Within DFT-PBEsol, CrFeCo6Si8 [R3, No. 146] is found to have a crystal density of 6.597 g/cc, a mean nearest-neighbor separation of 2.286 Å, a cell parameter a of 6.247 Å, a lattice parameter c of 15.33 Å and an average distance from the Cr site to its 13 nearest neighbors of 2.536 Å.
Within DFT-PBEsol, Pb3HgSe4 [Pm, No. 6] is found to have a crystal density of 7.195 g/cc, a mean nearest-neighbor separation of 2.821 Å, a cell parameter a of 6.122 Å, a b of 4.633 Å, a lattice parameter c of 9.260 Å and a ∠(a, c) of the conventional cell of 90.12 °.
Experimentally, NiSi2 (Fm-3m) has a density of 4.83 g/cm³ and a = 5.395 Å (fluorite). fluorite-type NiSi2 was studied in DFT-PBEsol, where its crystal density equals 4.848 g/cc, its mean nearest-neighbor separation equals 2.338 Å, its cell parameter a equals 5.399 Å and its average distance from the Ni site to its 8 nearest neighbors equals 2.338 Å.
Within DFT-PBEsol, AgLiO [Cmme, No. 67] is found to have a crystal density of 5.040 g/cc, a mean nearest-neighbor separation of 1.881 Å, a cell parameter a of 6.112 Å, a b of 6.127 Å, a lattice parameter c of 4.603 Å and an average distance from the Li site to its 2 nearest neighbors of 1.802 Å.
Within rVV10, GaAsP2Te6 [R3, No. 146] is found to have a crystal density of 5.175 g/cc, a mean nearest-neighbor separation of 2.598 Å, a cell parameter a of 7.226 Å and a lattice parameter c of 20.70 Å.
As measured, W (cubic close packed, Fm-3m) has a = 4.17 Å (film, evaporated on to cold surface). As measured, W (cubic, Im-3m) has a density of 19.3 g/cm³. Within DFT (LDA), W [Fm-3m] is found to have a crystal density of 19.36 g/cc, a mean nearest-neighbor separation of 2.815 Å, a cell parameter a of 3.981 Å and an average distance from the W site to its 12 nearest neighbors of 2.815 Å.
Within DFT-PBEsol, MnCoB [Pnma, No. 62] (remark: not the ground state) is found to have a crystal density of 8.019 g/cc, a mean nearest-neighbor separation of 2.077 Å, a cell parameter a of 5.325 Å, a b of 3.155 Å, a lattice parameter c of 6.146 Å and an average distance from the B site to its 9 nearest neighbors of 2.155 Å.
As measured, CuTe (vulcanite, Pmmn) has a density of 7.1 g/cm³ (calculated from X-ray cell). CuTe [Fm-3m, No. 225] was studied in DFT-PBEsol, where its crystal density equals 8.082 g/cc, its mean nearest-neighbor separation equals 2.698 Å, its cell parameter a equals 5.396 Å and its average distance from the Te site to its 6 nearest neighbors equals 2.698 Å.
NiRu [P4/mmm] was studied in DFT-PBEsol, where its crystal density equals 11.13 g/cc, its mean nearest-neighbor separation equals 2.563 Å, its cell parameter a equals 2.563 Å, its lattice parameter c equals 3.630 Å and its average distance from the Ru site to its 12 nearest neighbors equals 2.564 Å.
GaAl2P3 [I-4m2] was studied in DFT-PBEsol, where its crystal density equals 2.946 g/cc, its mean nearest-neighbor separation equals 2.364 Å, its cell parameter a equals 3.864 Å, its lattice parameter c equals 16.36 Å and its average distance from the P site to its 4 nearest neighbors equals 2.364 Å.
WTa2 [P-3m1, No. 164] was studied in DFT (LDA), where its crystal density equals 18.33 g/cc, its mean nearest-neighbor separation equals 2.760 Å, its cell parameter a equals 4.517 Å, its lattice parameter c equals 2.798 Å and its average distance from the Ta site to its 8 nearest neighbors equals 2.781 Å.
Within DFT-PBEsol, GeP2Te4 [I-4m2] is found to have a crystal density of 6.020 g/cc, a mean nearest-neighbor separation of 2.770 Å, a cell parameter a of 5.608 Å, a lattice parameter c of 11.31 Å and an average distance from the P site to its 6 nearest neighbors of 2.791 Å.
Within PBE+D3(BJ), NbWSe4 [P-6m2] is found to have a crystal density of 8.004 g/cc, a mean nearest-neighbor separation of 2.564 Å, a cell parameter a of 3.349 Å, a lattice parameter c of 12.66 Å and an average distance from the Se site to its 3 nearest neighbors of 2.564 Å.
As measured, Ga2Cu (P4/mmm) has a = 2.83, c = 5.84 Å (tetragonal, 3-atom cell). Ga2Cu [P4/mmm, No. 123] was studied in DFT-PBE, where its crystal density equals 6.548 g/cc, its mean nearest-neighbor separation equals 2.557 Å, its cell parameter a equals 4.200 Å, its lattice parameter c equals 2.919 Å and its average distance from the Ga site to its 4 nearest neighbors equals 2.557 Å.
Na4MnTe2Cl2 [I4/mmm, No. 139] was studied in DFT-PBE (remark: not the ground state), where its crystal density equals 3.247 g/cc, its mean nearest-neighbor separation equals 2.762 Å, its cell parameter a equals 5.738 Å, its lattice parameter c equals 14.70 Å and its average distance from the Mn site to its 6 nearest neighbors equals 3.027 Å.
Mo2ZrSi2 [I4/mmm] was studied in DFT-PBEsol, where its crystal density equals 6.976 g/cc, its mean nearest-neighbor separation equals 2.500 Å, its cell parameter a equals 3.815 Å, its lattice parameter c equals 11.10 Å and its average distance from the Mo site to its 4 nearest neighbors equals 2.514 Å.
In experiments on SrTe (Fm-3m), the density is 4.83 g/cm³ (rock-salt) and a = 6.65 Å (rock salt). Within DFT-PBEsol, rock-salt SrTe [Fm-3m] is found to have a crystal density of 4.935 g/cc, a mean nearest-neighbor separation of 3.308 Å, a cell parameter a of 6.616 Å and an average distance from the Te site to its 6 nearest neighbors of 3.308 Å.
TiSi2C3 [P3m1, No. 156] was studied in r2SCAN+rVV10, where its crystal density equals 3.650 g/cc, its mean nearest-neighbor separation equals 1.828 Å, its cell parameter a equals 2.856 Å, its lattice parameter c equals 9.025 Å and its d_avg (Ti site to first-shell neighbours) equals 2.118 Å.
Sn3SiGe4 [P-43m] (-0.8% biaxial strain in the (001) plane) was studied in DFT-PBE, where its crystal density equals 5.103 g/cc, its mean nearest-neighbor separation equals 2.547 Å, its smallest first-neighbour distance of silicon equals 2.480 Å, its maximum first-shell bond length around silicon equals 2.480 Å and its (001) out-of-plane strain equals 0.671 %.
In3BN4 [Cmc2_1, No. 36] was studied in DFT-PBE, where its crystal density equals 6.717 g/cc, its mean nearest-neighbor separation equals 1.867 Å, its cell parameter a equals 6.772 Å, its b equals 11.61 Å, its lattice parameter c equals 5.171 Å and its average distance from the In site to its 4 nearest neighbors equals 2.184 Å.
Within DFT-PBE, LiGa2 [Fm-3m] is found to have a crystal density of 4.515 g/cc, a mean nearest-neighbor separation of 2.595 Å, a cell parameter a of 5.994 Å and an average distance from the Li site to its 8 nearest neighbors of 2.595 Å.
Experimentally, Cu2ZnSnS4 (I-42m) has a density of 4.54 g/cm³ (kesterite, powder, measured density, not X-ray, direct density measurement) and a = 5.427, c = 10.848 Å (kesterite, powder, X-ray diffraction). Within DFT-PBEsol, Cu2ZnSnS4 [I-42m, No. 121] is found to have a crystal density of 4.693 g/cc, a mean nearest-neighbor separation of 2.301 Å, a cell parameter a of 5.374 Å, a lattice parameter c of 10.77 Å and an average distance from the Zn site to its 4 nearest neighbors of 2.335 Å.
Within PBE+D3(BJ), Al2B2N3Sb [P3m1] is found to have a crystal density of 3.520 g/cc, a mean nearest-neighbor separation of 1.859 Å, a cell parameter a of 2.902 Å, a lattice parameter c of 30.95 Å and an average distance from the Sb site to its 3 nearest neighbors of 2.682 Å.
SbTaAs2F2 [P-6m2] was studied in PBE+D3(BJ), where its crystal density equals 7.726 g/cc, its mean nearest-neighbor separation equals 2.588 Å, its cell parameter a equals 3.069 Å, its lattice parameter c equals 12.93 Å and its average distance from the Ta site to its 12 nearest neighbors equals 2.902 Å.
CoCuAl4O8 [F-43m, No. 216] was studied in DFT-PBEsol, where its crystal density equals 4.499 g/cc, its mean nearest-neighbor separation equals 1.916 Å, its cell parameter a equals 8.088 Å and its average distance from the Al site to its 6 nearest neighbors equals 1.917 Å.
Within DFT-PBE, Al3PAs2 [C222, No. 21] is found to have a crystal density of 3.198 g/cc, a mean nearest-neighbor separation of 2.429 Å, a cell parameter a of 5.659 Å, a b of 16.97 Å and a lattice parameter c of 5.660 Å.
Within DFT-PBEsol, Y2GaAlO6 [Cm] is found to have a crystal density of 5.117 g/cc, a mean nearest-neighbor separation of 1.987 Å, a cell parameter a of 11.32 Å, a b of 3.196 Å, a lattice parameter c of 6.843 Å and a ∠(a, c) of the conventional cell of 103.7 °.
Within DFT (LDA), HfGeTiO6 [P3m1, No. 156] is found to have a crystal density of 7.756 g/cc, a mean nearest-neighbor separation of 2.015 Å, a cell parameter a of 3.435 Å, a lattice parameter c of 8.275 Å and an average distance from the Ge site to its 8 nearest neighbors of 2.051 Å.
RuGe [P63/mmc] (started as NiAs type) was studied in DFT-PBEsol, where its crystal density equals 9.538 g/cc, its mean nearest-neighbor separation equals 2.476 Å, its cell parameter a equals 3.410 Å, its lattice parameter c equals 6.007 Å and its min. NN distance for Ru equals 2.476 Å.
Within DFT-PBEsol, Cu2SnSiO6 [R3, No. 146] is found to have a crystal density of 6.109 g/cc, a mean nearest-neighbor separation of 1.877 Å, a cell parameter a of 5.068 Å, a lattice parameter c of 13.56 Å and an average distance from the Cu site to its 6 nearest neighbors of 2.123 Å.
Within DFT-PBE, GeSi6C7 [R3m, No. 160] is found to have a crystal density of 3.594 g/cc, a mean nearest-neighbor separation of 1.901 Å, a cell parameter a of 3.118 Å, a lattice parameter c of 53.55 Å and an average distance from the Ge site to its 4 nearest neighbors of 1.953 Å.
CdZnTe2 [R3m, No. 160] was studied in DFT-PBEsol, where its crystal density equals 5.845 g/cc, its mean nearest-neighbor separation equals 2.670 Å, its cell parameter a equals 4.421 Å, its lattice parameter c equals 21.80 Å and its min. NN distance for Cd equals 2.764 Å.